DFT results

Zr2PdSb3 (space group P-4m2) / PET-OMat-S (machine-learned potential) / atomic volume: 22.7 A^3/atom